r2SCAN+rVV10 gives a (101)-oriented surface of BaLaCuTe3 (barium lanthanum copper telluride) (space group No. 62) a surface energy per unit area of 0.53 J m-2.